CsRbSi<sub>2</sub>H<sub>4</sub> in #1 was studied in r²SCAN, where its mean Cs–neighbor distance (5 nearest neighbors) equals 3.110 Å.